Computed values

At the TPSS level, RbCaH3 in Pm-3m (+1.6% biaxial strain in the (001) plane) shows a mean electron effective mass of 0.52 electron masses.
At the r²SCAN level, Na4K2I5Cl in C2/m (+2.4% shear strain between [010] and [001]) shows a mean electron effective mass of 0.33 electron masses.
According to r2SCAN+rVV10, orthorhombic C2H6Cl5TaTe in #36 (remark: doubtful) has a mean electron effective mass of 4.91 electron masses.
At the GGA-PBEsol level, monoclinic Cd3Mg3SSe5 in #8 shows a mean electron effective mass of 0.14 electron masses.
According to DFT-LDA, monoclinic CoCs2FSSe in #8 (remark: doubtful) has a mean electron effective mass of 0.83 electron masses.
At the r²SCAN level, tetragonal AsBaCu in #109 (remark: doubtful: the gap is so narrow that the bands may be inverted) shows a mean electron effective mass of 0.10 electron masses.
At the GGA-PBEsol level, rhombohedral NbNi2Sn2Y in #160 shows a mean electron effective mass of 0.51 electron masses.
At the r2SCAN+D3(BJ) level, orthorhombic O2Se in #19 (under +2.4% shear between [100] and [001]) (remark: doubtful) shows a mean electron effective mass of 1.49 electron masses.
According to SCAN, triclinic In2O11Si4 in #2 has a mean electron effective mass of 0.60 electron masses.
At the mBJ level, C5N4 in R3c (+4.5% shear strain between [1-100] and [11-20]) (remark: doubtful) shows a mean electron effective mass of 4.26 electron masses.
According to GGA-PBEsol, RbTlIn2Cl4 in P2/m (remark: doubtful) has a mean electron effective mass of 0.38 electron masses.
According to r2SCAN+rVV10, tetragonal urea (CH4N2O) (under an applied pressure of 4 GPa) has a mean electron effective mass of 0.73 electron masses.